Relaxed structures from a DFT study of an adlayer of MeCp on Ir(100)

They can include metastable forms and reference structures, such as a clean host or a free molecule. Learned potentials proposed many of the starting structures, and made any amorphous part.

A slab (C6H7Ir80), relaxed in rev-vdW-DF2 with the first 48 atoms held:
93
Lattice="10.9144 0 0 0 10.9144 0 0 0 27.5" pbc="T T F"
Ir 0 0 6
Ir 2.729 0 6
Ir 5.457 0 6
Ir 8.186 0 6
Ir 0 2.729 6
Ir 2.729 2.729 6
Ir 5.457 2.729 6
Ir 8.186 2.729 6
Ir 0 5.457 6
Ir 2.729 5.457 6
Ir 5.457 5.457 6
Ir 8.186 5.457 6
Ir 0 8.186 6
Ir 2.729 8.186 6
Ir 5.457 8.186 6
Ir 8.186 8.186 6
Ir 1.364 1.364 7.929
Ir 4.093 1.364 7.929
Ir 6.822 1.364 7.929
Ir 9.55 1.364 7.929
Ir 1.364 4.093 7.929
Ir 4.093 4.093 7.929
Ir 6.822 4.093 7.929
Ir 9.55 4.093 7.929
Ir 1.364 6.822 7.929
Ir 4.093 6.822 7.929
Ir 6.822 6.822 7.929
Ir 9.55 6.822 7.929
Ir 1.364 9.55 7.929
Ir 4.093 9.55 7.929
Ir 6.822 9.55 7.929
Ir 9.55 9.55 7.929
Ir 0 0 9.859
Ir 2.729 0 9.859
Ir 5.457 0 9.859
Ir 8.186 0 9.859
Ir 0 2.729 9.859
Ir 2.729 2.729 9.859
Ir 5.457 2.729 9.859
Ir 8.186 2.729 9.859
Ir 0 5.457 9.859
Ir 2.729 5.457 9.859
Ir 5.457 5.457 9.859
Ir 8.186 5.457 9.859
Ir 0 8.186 9.859
Ir 2.729 8.186 9.859
Ir 5.457 8.186 9.859
Ir 8.186 8.186 9.859
Ir 1.359 1.36 11.837
Ir 4.091 1.362 11.809
Ir 6.824 1.365 11.826
Ir 9.556 1.371 11.818
Ir 1.349 4.078 11.837
Ir 4.089 4.096 11.812
Ir 6.821 4.095 11.824
Ir 9.547 4.09 11.838
Ir 1.368 6.818 11.812
Ir 4.091 6.82 11.815
Ir 6.815 6.825 11.81
Ir 9.549 6.822 11.809
Ir 1.367 9.548 11.822
Ir 4.095 9.543 11.81
Ir 6.821 9.55 11.825
Ir 9.551 9.551 11.825
Ir 2.755 2.727 13.637
Ir 5.439 2.729 13.634
Ir 0 5.486 13.637
Ir 2.729 5.457 13.641
Ir 5.456 5.458 13.638
Ir 8.177 5.481 13.639
Ir 0 8.171 13.635
Ir 2.729 8.184 13.639
Ir 5.456 8.184 13.638
Ir 8.183 8.172 13.64
Ir 2.75 10.906 13.64
Ir 5.443 10.911 13.639
Ir 8.195 0.011 13.679
Ir 8.165 2.721 13.685
Ir 10.907 10.898 13.679
Ir 0.032 2.756 13.75
C 10.278 0.428 15.683
C 8.788 0.631 15.651
C 8.527 2.119 15.721
C 10.893 1.769 15.783
C 9.86 2.764 15.775
H 0.97 1.926 16.208
H 9.983 3.772 16.173
H 8.185 0.002 16.321
H 10.677 10.528 16.298
H 6.483 2.131 16.431
H 7.316 3.697 16.596
C 7.448 2.608 16.663
H 7.719 2.348 17.703

A slab (C6H7Ir80), relaxed in rev-vdW-DF2 with the first 48 atoms held:
93
Lattice="10.9144 0 0 0 10.9144 0 0 0 27.5" pbc="T T F"
Ir 0 0 6
Ir 2.729 0 6
Ir 5.457 0 6
Ir 8.186 0 6
Ir 0 2.729 6
Ir 2.729 2.729 6
Ir 5.457 2.729 6
Ir 8.186 2.729 6
Ir 0 5.457 6
Ir 2.729 5.457 6
Ir 5.457 5.457 6
Ir 8.186 5.457 6
Ir 0 8.186 6
Ir 2.729 8.186 6
Ir 5.457 8.186 6
Ir 8.186 8.186 6
Ir 1.364 1.364 7.929
Ir 4.093 1.364 7.929
Ir 6.822 1.364 7.929
Ir 9.55 1.364 7.929
Ir 1.364 4.093 7.929
Ir 4.093 4.093 7.929
Ir 6.822 4.093 7.929
Ir 9.55 4.093 7.929
Ir 1.364 6.822 7.929
Ir 4.093 6.822 7.929
Ir 6.822 6.822 7.929
Ir 9.55 6.822 7.929
Ir 1.364 9.55 7.929
Ir 4.093 9.55 7.929
Ir 6.822 9.55 7.929
Ir 9.55 9.55 7.929
Ir 0 0 9.859
Ir 2.729 0 9.859
Ir 5.457 0 9.859
Ir 8.186 0 9.859
Ir 0 2.729 9.859
Ir 2.729 2.729 9.859
Ir 5.457 2.729 9.859
Ir 8.186 2.729 9.859
Ir 0 5.457 9.859
Ir 2.729 5.457 9.859
Ir 5.457 5.457 9.859
Ir 8.186 5.457 9.859
Ir 0 8.186 9.859
Ir 2.729 8.186 9.859
Ir 5.457 8.186 9.859
Ir 8.186 8.186 9.859
Ir 1.361 1.365 11.809
Ir 4.096 1.361 11.812
Ir 6.819 1.363 11.814
Ir 9.543 1.368 11.809
Ir 1.364 4.097 11.826
Ir 4.096 4.091 11.822
Ir 6.825 4.086 11.81
Ir 9.55 4.093 11.825
Ir 1.372 6.83 11.819
Ir 4.091 6.816 11.839
Ir 6.821 6.82 11.81
Ir 9.551 6.822 11.826
Ir 1.362 9.544 11.835
Ir 4.077 9.533 11.838
Ir 6.817 9.554 11.813
Ir 9.548 9.553 11.822
Ir 2.729 0.028 13.634
Ir 5.457 0 13.639
Ir 8.183 0.001 13.638
Ir 10.903 0.021 13.636
Ir 2.729 2.713 13.634
Ir 5.457 2.727 13.639
Ir 8.185 2.727 13.638
Ir 10.911 2.714 13.64
Ir 5.483 5.448 13.639
Ir 8.173 5.456 13.639
Ir 5.483 8.187 13.64
Ir 8.17 8.187 13.636
Ir 2.724 5.435 13.68
Ir 0.008 5.472 13.68
Ir 10.905 8.182 13.678
Ir 2.749 8.224 13.766
C 2.079 5.804 15.69
C 0.61 6.109 15.651
C 0.476 7.609 15.685
C 2.785 7.088 15.792
C 1.847 8.18 15.834
H 3.805 7.162 16.171
H 2.429 4.948 16.276
H 10.869 5.533 16.318
H 10.595 8.033 16.311
H 1.463 10.264 16.26
C 2.084 9.433 16.631
H 3.137 9.744 16.598
H 1.806 9.245 17.684

A slab (C6H7Ir80), relaxed in rev-vdW-DF2 with the first 48 atoms held:
93
Lattice="10.9144 0 0 0 10.9144 0 0 0 27.5" pbc="T T F"
Ir 0 0 6
Ir 2.729 0 6
Ir 5.457 0 6
Ir 8.186 0 6
Ir 0 2.729 6
Ir 2.729 2.729 6
Ir 5.457 2.729 6
Ir 8.186 2.729 6
Ir 0 5.457 6
Ir 2.729 5.457 6
Ir 5.457 5.457 6
Ir 8.186 5.457 6
Ir 0 8.186 6
Ir 2.729 8.186 6
Ir 5.457 8.186 6
Ir 8.186 8.186 6
Ir 1.364 1.364 7.929
Ir 4.093 1.364 7.929
Ir 6.822 1.364 7.929
Ir 9.55 1.364 7.929
Ir 1.364 4.093 7.929
Ir 4.093 4.093 7.929
Ir 6.822 4.093 7.929
Ir 9.55 4.093 7.929
Ir 1.364 6.822 7.929
Ir 4.093 6.822 7.929
Ir 6.822 6.822 7.929
Ir 9.55 6.822 7.929
Ir 1.364 9.55 7.929
Ir 4.093 9.55 7.929
Ir 6.822 9.55 7.929
Ir 9.55 9.55 7.929
Ir 0 0 9.859
Ir 2.729 0 9.859
Ir 5.457 0 9.859
Ir 8.186 0 9.859
Ir 0 2.729 9.859
Ir 2.729 2.729 9.859
Ir 5.457 2.729 9.859
Ir 8.186 2.729 9.859
Ir 0 5.457 9.859
Ir 2.729 5.457 9.859
Ir 5.457 5.457 9.859
Ir 8.186 5.457 9.859
Ir 0 8.186 9.859
Ir 2.729 8.186 9.859
Ir 5.457 8.186 9.859
Ir 8.186 8.186 9.859
Ir 1.365 1.363 11.81
Ir 4.095 1.359 11.84
Ir 6.814 1.372 11.819
Ir 9.55 1.364 11.825
Ir 1.368 4.097 11.813
Ir 4.108 4.076 11.838
Ir 6.824 4.087 11.835
Ir 9.552 4.095 11.822
Ir 1.367 6.821 11.815
Ir 4.09 6.818 11.812
Ir 6.825 6.822 11.809
Ir 9.557 6.825 11.809
Ir 1.361 9.543 11.81
Ir 4.09 9.549 11.823
Ir 6.821 9.554 11.826
Ir 9.55 9.55 11.825
Ir 0.015 2.73 13.636
Ir 2.703 2.73 13.639
Ir 0.002 5.458 13.638
Ir 2.729 5.457 13.639
Ir 5.457 5.486 13.634
Ir 8.197 5.479 13.636
Ir 0.001 8.184 13.638
Ir 2.729 8.184 13.639
Ir 5.457 8.17 13.633
Ir 8.189 8.171 13.641
Ir 0.013 10.913 13.639
Ir 2.703 10.906 13.639
Ir 8.179 0.015 13.68
Ir 8.194 2.725 13.678
Ir 5.462 10.891 13.682
Ir 5.438 2.768 13.764
C 6.116 0.334 15.693
C 7.582 0.651 15.651
C 7.703 2.152 15.684
C 5.398 1.611 15.79
C 6.326 2.713 15.83
H 4.377 1.677 16.166
H 8.243 0.082 16.318
H 8.492 2.584 16.312
H 6.688 4.8 16.258
H 5.772 10.388 16.276
C 6.078 3.961 16.631
H 5.022 4.26 16.603
H 6.364 3.776 17.683

A slab (C6H7Ir80), relaxed in rev-vdW-DF2 with the first 48 atoms held:
93
Lattice="10.9144 0 0 0 10.9144 0 0 0 27.5" pbc="T T F"
Ir 0 0 6
Ir 2.729 0 6
Ir 5.457 0 6
Ir 8.186 0 6
Ir 0 2.729 6
Ir 2.729 2.729 6
Ir 5.457 2.729 6
Ir 8.186 2.729 6
Ir 0 5.457 6
Ir 2.729 5.457 6
Ir 5.457 5.457 6
Ir 8.186 5.457 6
Ir 0 8.186 6
Ir 2.729 8.186 6
Ir 5.457 8.186 6
Ir 8.186 8.186 6
Ir 1.364 1.364 7.929
Ir 4.093 1.364 7.929
Ir 6.822 1.364 7.929
Ir 9.55 1.364 7.929
Ir 1.364 4.093 7.929
Ir 4.093 4.093 7.929
Ir 6.822 4.093 7.929
Ir 9.55 4.093 7.929
Ir 1.364 6.822 7.929
Ir 4.093 6.822 7.929
Ir 6.822 6.822 7.929
Ir 9.55 6.822 7.929
Ir 1.364 9.55 7.929
Ir 4.093 9.55 7.929
Ir 6.822 9.55 7.929
Ir 9.55 9.55 7.929
Ir 0 0 9.859
Ir 2.729 0 9.859
Ir 5.457 0 9.859
Ir 8.186 0 9.859
Ir 0 2.729 9.859
Ir 2.729 2.729 9.859
Ir 5.457 2.729 9.859
Ir 8.186 2.729 9.859
Ir 0 5.457 9.859
Ir 2.729 5.457 9.859
Ir 5.457 5.457 9.859
Ir 8.186 5.457 9.859
Ir 0 8.186 9.859
Ir 2.729 8.186 9.859
Ir 5.457 8.186 9.859
Ir 8.186 8.186 9.859
Ir 1.363 1.367 11.809
Ir 4.097 1.368 11.813
Ir 6.819 1.367 11.815
Ir 9.543 1.362 11.81
Ir 1.36 4.098 11.84
Ir 4.077 4.108 11.837
Ir 6.817 4.089 11.813
Ir 9.548 4.089 11.823
Ir 1.37 6.815 11.818
Ir 4.088 6.825 11.836
Ir 6.819 6.823 11.809
Ir 9.552 6.82 11.826
Ir 1.365 9.55 11.825
Ir 9.551 9.549 11.827
Ir 4.097 9.553 11.822
Ir 6.824 9.557 11.81
Ir 2.729 0.016 13.635
Ir 5.458 0.002 13.639
Ir 8.185 0.001 13.638
Ir 10.913 0.014 13.638
Ir 2.728 2.701 13.639
Ir 5.457 2.729 13.641
Ir 8.184 2.728 13.639
Ir 10.905 2.704 13.639
Ir 5.483 5.459 13.638
Ir 8.168 5.457 13.634
Ir 5.48 8.195 13.639
Ir 8.171 8.189 13.639
Ir 10.89 5.463 13.681
Ir 0.014 8.175 13.68
Ir 2.723 8.204 13.676
Ir 2.759 5.433 13.752
C 0.351 6.116 15.687
C 0.599 7.607 15.687
C 2.103 7.775 15.678
C 1.658 5.446 15.792
C 2.703 6.426 15.786
H 1.767 4.433 16.18
H 3.693 6.262 16.213
H 10.426 5.742 16.284
H 2.517 8.582 16.295
H 9.66 8.281 16.601
H 0.042 9.502 16.591
C 10.745 8.428 16.704
H 0.127 8.122 17.725

A slab (C6H7Ir80), relaxed in rev-vdW-DF2 with the first 48 atoms held:
93
Lattice="10.9144 0 0 0 10.9144 0 0 0 27.5" pbc="T T F"
Ir 0 0 6
Ir 2.729 0 6
Ir 5.457 0 6
Ir 8.186 0 6
Ir 0 2.729 6
Ir 2.729 2.729 6
Ir 5.457 2.729 6
Ir 8.186 2.729 6
Ir 0 5.457 6
Ir 2.729 5.457 6
Ir 5.457 5.457 6
Ir 8.186 5.457 6
Ir 0 8.186 6
Ir 2.729 8.186 6
Ir 5.457 8.186 6
Ir 8.186 8.186 6
Ir 1.364 1.364 7.929
Ir 4.093 1.364 7.929
Ir 6.822 1.364 7.929
Ir 9.55 1.364 7.929
Ir 1.364 4.093 7.929
Ir 4.093 4.093 7.929
Ir 6.822 4.093 7.929
Ir 9.55 4.093 7.929
Ir 1.364 6.822 7.929
Ir 4.093 6.822 7.929
Ir 6.822 6.822 7.929
Ir 9.55 6.822 7.929
Ir 1.364 9.55 7.929
Ir 4.093 9.55 7.929
Ir 6.822 9.55 7.929
Ir 9.55 9.55 7.929
Ir 0 0 9.859
Ir 2.729 0 9.859
Ir 5.457 0 9.859
Ir 8.186 0 9.859
Ir 0 2.729 9.859
Ir 2.729 2.729 9.859
Ir 5.457 2.729 9.859
Ir 8.186 2.729 9.859
Ir 0 5.457 9.859
Ir 2.729 5.457 9.859
Ir 5.457 5.457 9.859
Ir 8.186 5.457 9.859
Ir 0 8.186 9.859
Ir 2.729 8.186 9.859
Ir 5.457 8.186 9.859
Ir 8.186 8.186 9.859
Ir 1.369 1.37 11.837
Ir 4.095 1.361 11.822
Ir 6.825 1.36 11.812
Ir 9.565 1.379 11.837
Ir 1.358 4.088 11.818
Ir 4.091 4.092 11.825
Ir 6.821 4.094 11.809
Ir 9.553 4.096 11.838
Ir 1.364 6.819 11.826
Ir 4.093 6.822 11.825
Ir 6.818 6.828 11.81
Ir 9.548 6.822 11.825
Ir 4.1 9.548 11.81
Ir 1.367 9.552 11.809
Ir 6.823 9.552 11.815
Ir 9.546 9.554 11.812
Ir 5.459 -0.001 13.639
Ir 8.186 -0.001 13.641
Ir 5.472 2.728 13.635
Ir 8.157 2.729 13.637
Ir 5.471 5.46 13.64
Ir 8.162 5.466 13.639
Ir 0 8.204 13.634
Ir 2.732 8.2 13.639
Ir 5.458 8.187 13.638
Ir 8.185 8.187 13.638
Ir 0.001 10.888 13.637
Ir 2.737 10.892 13.64
Ir 2.744 2.736 13.679
Ir 10.885 2.697 13.75
Ir 2.718 5.449 13.68
Ir 0.007 5.478 13.685
C 2.302 3.366 15.683
C 2.097 4.856 15.652
C 0.609 5.116 15.721
C 0.961 2.751 15.783
C 10.879 3.782 15.775
H 0.807 1.758 16.206
H 9.871 3.656 16.172
H 3.116 2.966 16.297
H 2.726 5.459 16.323
H 0.596 7.159 16.436
H 9.944 6.325 16.597
C 0.119 6.193 16.664
H 0.376 5.92 17.704

A slab (C12H14Ir80), relaxed in rev-vdW-DF2 with the first 48 atoms held:
106
Lattice="10.9144 0 0 0 10.9144 0 0 0 27.5" pbc="T T F"
Ir 0 0 6
Ir 2.729 0 6
Ir 5.457 0 6
Ir 8.186 0 6
Ir 0 2.729 6
Ir 2.729 2.729 6
Ir 5.457 2.729 6
Ir 8.186 2.729 6
Ir 0 5.457 6
Ir 2.729 5.457 6
Ir 5.457 5.457 6
Ir 8.186 5.457 6
Ir 0 8.186 6
Ir 2.729 8.186 6
Ir 5.457 8.186 6
Ir 8.186 8.186 6
Ir 1.364 1.364 7.929
Ir 4.093 1.364 7.929
Ir 6.822 1.364 7.929
Ir 9.55 1.364 7.929
Ir 1.364 4.093 7.929
Ir 4.093 4.093 7.929
Ir 6.822 4.093 7.929
Ir 9.55 4.093 7.929
Ir 1.364 6.822 7.929
Ir 4.093 6.822 7.929
Ir 6.822 6.822 7.929
Ir 9.55 6.822 7.929
Ir 1.364 9.55 7.929
Ir 4.093 9.55 7.929
Ir 6.822 9.55 7.929
Ir 9.55 9.55 7.929
Ir 0 0 9.859
Ir 2.729 0 9.859
Ir 5.457 0 9.859
Ir 8.186 0 9.859
Ir 0 2.729 9.859
Ir 2.729 2.729 9.859
Ir 5.457 2.729 9.859
Ir 8.186 2.729 9.859
Ir 0 5.457 9.859
Ir 2.729 5.457 9.859
Ir 5.457 5.457 9.859
Ir 8.186 5.457 9.859
Ir 0 8.186 9.859
Ir 2.729 8.186 9.859
Ir 5.457 8.186 9.859
Ir 8.186 8.186 9.859
Ir 1.37 1.362 11.801
Ir 4.095 1.365 11.833
Ir 6.808 1.361 11.808
Ir 9.546 1.363 11.816
Ir 1.363 4.101 11.811
Ir 4.094 4.085 11.811
Ir 6.822 4.091 11.831
Ir 9.55 4.095 11.83
Ir 1.363 6.821 11.833
Ir 4.088 6.824 11.801
Ir 6.826 6.823 11.816
Ir 9.563 6.825 11.808
Ir 1.353 9.53 11.827
Ir 9.547 9.541 11.835
Ir 4.104 9.571 11.827
Ir 6.825 9.559 11.835
Ir 0.015 0.027 13.63
Ir 2.698 0 13.637
Ir 0.017 2.713 13.631
Ir 2.705 2.737 13.635
Ir 2.752 5.45 13.635
Ir 5.441 5.473 13.631
Ir 2.759 8.186 13.636
Ir 5.443 8.159 13.63
Ir 8.196 0.027 13.674
Ir 8.169 2.706 13.678
Ir 5.46 2.75 13.681
Ir 10.912 5.437 13.68
Ir 8.203 5.48 13.678
Ir 8.175 8.159 13.674
Ir 0.03 8.221 13.755
Ir 5.428 10.88 13.754
C 7.533 2.119 15.647
C 8.843 6.064 15.647
C 7.732 0.625 15.678
C 6.043 2.383 15.713
C 10.335 5.812 15.712
C 8.632 7.557 15.679
C 6.386 0.015 15.783
C 5.395 1.051 15.773
C 0.058 7.151 15.774
C 9.972 8.177 15.784
H 4.384 0.932 16.165
H 1.066 7.278 16.17
H 10.127 9.169 16.209
H 6.222 9.941 16.214
H 8.538 0.235 16.313
H 8.153 2.711 16.335
H 8.229 5.468 16.337
H 7.822 7.943 16.311
H 10.39 3.765 16.42
H 6.001 4.43 16.421
H 4.463 3.565 16.62
H 1.01 4.638 16.614
C 5.556 3.453 16.667
C 10.832 4.744 16.665
H 5.841 3.19 17.703
H 10.548 5.008 17.702

A slab (C12H14Ir80), relaxed in rev-vdW-DF2 with the first 48 atoms held:
106
Lattice="10.9144 0 0 0 10.9144 0 0 0 27.5" pbc="T T F"
Ir 0 0 6
Ir 2.729 0 6
Ir 5.457 0 6
Ir 8.186 0 6
Ir 0 2.729 6
Ir 2.729 2.729 6
Ir 5.457 2.729 6
Ir 8.186 2.729 6
Ir 0 5.457 6
Ir 2.729 5.457 6
Ir 5.457 5.457 6
Ir 8.186 5.457 6
Ir 0 8.186 6
Ir 2.729 8.186 6
Ir 5.457 8.186 6
Ir 8.186 8.186 6
Ir 1.364 1.364 7.929
Ir 4.093 1.364 7.929
Ir 6.822 1.364 7.929
Ir 9.55 1.364 7.929
Ir 1.364 4.093 7.929
Ir 4.093 4.093 7.929
Ir 6.822 4.093 7.929
Ir 9.55 4.093 7.929
Ir 1.364 6.822 7.929
Ir 4.093 6.822 7.929
Ir 6.822 6.822 7.929
Ir 9.55 6.822 7.929
Ir 1.364 9.55 7.929
Ir 4.093 9.55 7.929
Ir 6.822 9.55 7.929
Ir 9.55 9.55 7.929
Ir 0 0 9.859
Ir 2.729 0 9.859
Ir 5.457 0 9.859
Ir 8.186 0 9.859
Ir 0 2.729 9.859
Ir 2.729 2.729 9.859
Ir 5.457 2.729 9.859
Ir 8.186 2.729 9.859
Ir 0 5.457 9.859
Ir 2.729 5.457 9.859
Ir 5.457 5.457 9.859
Ir 8.186 5.457 9.859
Ir 0 8.186 9.859
Ir 2.729 8.186 9.859
Ir 5.457 8.186 9.859
Ir 8.186 8.186 9.859
Ir 4.069 1.344 11.824
Ir 1.36 1.363 11.831
Ir 6.815 1.37 11.8
Ir 9.554 1.371 11.813
Ir 1.359 4.089 11.803
Ir 4.095 4.087 11.813
Ir 6.816 4.097 11.831
Ir 9.524 4.116 11.826
Ir 1.364 6.825 11.817
Ir 4.097 6.82 11.826
Ir 6.832 6.805 11.81
Ir 9.548 6.828 11.839
Ir 4.088 9.543 11.839
Ir 6.82 9.545 11.815
Ir 1.374 9.564 11.809
Ir 9.556 9.552 11.826
Ir 5.484 0.014 13.635
Ir 8.169 0.017 13.625
Ir 5.446 2.706 13.634
Ir 8.187 2.699 13.63
Ir 2.726 2.757 13.633
Ir 10.906 2.752 13.636
Ir 0.024 5.442 13.637
Ir 2.713 5.439 13.63
Ir 5.444 5.457 13.675
Ir 0.03 8.207 13.678
Ir 2.708 8.17 13.674
Ir 5.488 8.164 13.678
Ir 8.167 8.201 13.67
Ir 10.897 10.913 13.678
Ir 2.762 0.033 13.755
Ir 8.213 5.415 13.779
C 6.09 7.521 15.643
C 0.61 8.848 15.647
C 5.912 6.024 15.684
C 7.573 7.782 15.678
C 2.099 8.617 15.681
C 0.378 10.345 15.71
C 1.727 0.049 15.773
C 7.262 5.414 15.844
C 8.237 6.469 15.794
C 2.737 9.947 15.785
H 1.867 1.052 16.18
H 6.818 3.335 16.236
H 9.246 6.362 16.197
H 3.736 10.088 16.197
H 5.102 5.624 16.307
H 2.479 7.796 16.301
H 5.469 8.11 16.334
H 0.006 8.243 16.339
H 7.934 8.612 16.296
H 9.248 10.449 16.43
H 10.163 1.042 16.625
H 8.501 3.806 16.596
C 7.456 4.145 16.625
C 10.24 10.86 16.671
H 7.173 4.327 17.679
H 10.5 10.567 17.706

A slab (C12H14Ir80), relaxed in rev-vdW-DF2 with the first 48 atoms held:
106
Lattice="10.9144 0 0 0 10.9144 0 0 0 27.5" pbc="T T F"
Ir 0 0 6
Ir 2.729 0 6
Ir 5.457 0 6
Ir 8.186 0 6
Ir 0 2.729 6
Ir 2.729 2.729 6
Ir 5.457 2.729 6
Ir 8.186 2.729 6
Ir 0 5.457 6
Ir 2.729 5.457 6
Ir 5.457 5.457 6
Ir 8.186 5.457 6
Ir 0 8.186 6
Ir 2.729 8.186 6
Ir 5.457 8.186 6
Ir 8.186 8.186 6
Ir 1.364 1.364 7.929
Ir 4.093 1.364 7.929
Ir 6.822 1.364 7.929
Ir 9.55 1.364 7.929
Ir 1.364 4.093 7.929
Ir 4.093 4.093 7.929
Ir 6.822 4.093 7.929
Ir 9.55 4.093 7.929
Ir 1.364 6.822 7.929
Ir 4.093 6.822 7.929
Ir 6.822 6.822 7.929
Ir 9.55 6.822 7.929
Ir 1.364 9.55 7.929
Ir 4.093 9.55 7.929
Ir 6.822 9.55 7.929
Ir 9.55 9.55 7.929
Ir 0 0 9.859
Ir 2.729 0 9.859
Ir 5.457 0 9.859
Ir 8.186 0 9.859
Ir 0 2.729 9.859
Ir 2.729 2.729 9.859
Ir 5.457 2.729 9.859
Ir 8.186 2.729 9.859
Ir 0 5.457 9.859
Ir 2.729 5.457 9.859
Ir 5.457 5.457 9.859
Ir 8.186 5.457 9.859
Ir 0 8.186 9.859
Ir 2.729 8.186 9.859
Ir 5.457 8.186 9.859
Ir 8.186 8.186 9.859
Ir 1.371 1.372 11.828
Ir 4.084 1.361 11.814
Ir 6.812 1.361 11.814
Ir 9.548 1.368 11.798
Ir 1.347 4.109 11.84
Ir 4.09 4.087 11.817
Ir 6.82 4.09 11.825
Ir 9.541 4.106 11.825
Ir 1.358 6.829 11.828
Ir 4.095 6.826 11.798
Ir 6.831 6.819 11.814
Ir 9.559 6.818 11.814
Ir 6.823 9.547 11.826
Ir 9.553 9.544 11.817
Ir 1.382 9.566 11.84
Ir 4.101 9.563 11.825
Ir 8.2 0.015 13.632
Ir 10.885 0.02 13.629
Ir 8.192 2.708 13.638
Ir 10.888 2.71 13.635
Ir 2.758 5.478 13.629
Ir 5.444 5.473 13.632
Ir 2.754 8.167 13.635
Ir 5.451 8.165 13.638
Ir 5.473 0.008 13.676
Ir 5.444 2.72 13.677
Ir 2.734 2.752 13.682
Ir 8.169 5.465 13.676
Ir 8.2 8.178 13.677
Ir 10.91 8.206 13.68
Ir 0.029 5.428 13.753
Ir 2.7 10.885 13.752
C 4.823 2.125 15.647
C 8.827 7.584 15.647
C 5.027 0.633 15.679
C 3.333 2.384 15.714
C 8.601 6.096 15.68
C 10.321 7.821 15.712
C 3.686 0.018 15.783
C 2.689 1.048 15.773
C 9.931 5.461 15.784
C 0.031 6.474 15.773
H 1.68 0.926 16.17
H 10.065 4.461 16.196
H 1.034 6.338 16.179
H 3.536 9.939 16.205
H 5.839 0.236 16.299
H 5.447 2.723 16.326
H 7.779 5.711 16.294
H 8.214 8.193 16.325
H 3.326 4.423 16.436
H 10.362 9.857 16.444
H 1.76 3.585 16.604
H 0.999 8.992 16.608
C 2.85 3.456 16.668
C 10.821 8.882 16.671
H 3.111 3.18 17.707
H 10.555 8.604 17.708

A slab (C12H14Ir80), relaxed in rev-vdW-DF2 with the first 48 atoms held:
106
Lattice="10.9144 0 0 0 10.9144 0 0 0 27.5" pbc="T T F"
Ir 0 0 6
Ir 2.729 0 6
Ir 5.457 0 6
Ir 8.186 0 6
Ir 0 2.729 6
Ir 2.729 2.729 6
Ir 5.457 2.729 6
Ir 8.186 2.729 6
Ir 0 5.457 6
Ir 2.729 5.457 6
Ir 5.457 5.457 6
Ir 8.186 5.457 6
Ir 0 8.186 6
Ir 2.729 8.186 6
Ir 5.457 8.186 6
Ir 8.186 8.186 6
Ir 1.364 1.364 7.929
Ir 4.093 1.364 7.929
Ir 6.822 1.364 7.929
Ir 9.55 1.364 7.929
Ir 1.364 4.093 7.929
Ir 4.093 4.093 7.929
Ir 6.822 4.093 7.929
Ir 9.55 4.093 7.929
Ir 1.364 6.822 7.929
Ir 4.093 6.822 7.929
Ir 6.822 6.822 7.929
Ir 9.55 6.822 7.929
Ir 1.364 9.55 7.929
Ir 4.093 9.55 7.929
Ir 6.822 9.55 7.929
Ir 9.55 9.55 7.929
Ir 0 0 9.859
Ir 2.729 0 9.859
Ir 5.457 0 9.859
Ir 8.186 0 9.859
Ir 0 2.729 9.859
Ir 2.729 2.729 9.859
Ir 5.457 2.729 9.859
Ir 8.186 2.729 9.859
Ir 0 5.457 9.859
Ir 2.729 5.457 9.859
Ir 5.457 5.457 9.859
Ir 8.186 5.457 9.859
Ir 0 8.186 9.859
Ir 2.729 8.186 9.859
Ir 5.457 8.186 9.859
Ir 8.186 8.186 9.859
Ir 1.36 1.364 11.798
Ir 4.1 1.368 11.817
Ir 6.826 1.373 11.814
Ir 9.537 1.357 11.825
Ir 1.356 4.102 11.828
Ir 4.078 4.111 11.84
Ir 6.816 4.086 11.829
Ir 9.533 4.074 11.838
Ir 1.37 6.814 11.814
Ir 4.083 6.829 11.825
Ir 6.82 6.823 11.797
Ir 9.557 6.819 11.817
Ir 1.367 9.54 11.815
Ir 9.553 9.548 11.826
Ir 4.095 9.55 11.828
Ir 6.826 9.56 11.814
Ir 0.02 0.006 13.637
Ir 2.713 0.016 13.63
Ir 0.019 2.704 13.636
Ir 2.708 2.701 13.629
Ir 5.478 5.483 13.635
Ir 8.168 5.487 13.632
Ir 5.479 8.18 13.637
Ir 8.171 8.172 13.634
Ir 5.466 0.013 13.678
Ir 5.435 2.724 13.681
Ir 10.896 5.462 13.677
Ir 0.012 8.175 13.678
Ir 2.722 8.204 13.68
Ir 8.178 10.899 13.676
Ir 8.215 2.757 13.752
Ir 2.759 5.428 13.753
C 6.057 0.641 15.648
C 0.644 7.58 15.647
C 7.547 0.428 15.679
C 5.807 2.132 15.713
C 0.419 6.093 15.681
C 2.138 7.819 15.713
C 8.171 1.765 15.784
C 7.147 2.768 15.773
C 1.749 5.458 15.786
C 2.762 6.472 15.774
H 9.167 1.91 16.201
H 7.274 3.776 16.17
H 1.886 4.458 16.197
H 3.766 6.34 16.181
H 5.455 0.025 16.332
H 10.512 5.708 16.296
H 0.031 8.189 16.327
H 7.939 10.525 16.297
H 3.766 2.163 16.431
H 2.184 9.856 16.445
H 4.623 3.717 16.608
H 3.732 8.987 16.609
C 4.738 2.624 16.667
C 2.639 8.879 16.672
H 5.01 2.355 17.706
H 2.372 8.601 17.709
